DFT results

compound & space group & case & theory & energy given off on taking up H2 [eV per molecule] & mass that the first step takes up as H2 [%] & energy given off on taking up O2 [eV per molecule] & mass that the first step takes up as O2 [%] \\
\hline
LaPd & I41/amd & species: H2 O2 & r²SCAN & 1.51 & 0.33 & 11.34 & 3.9 \\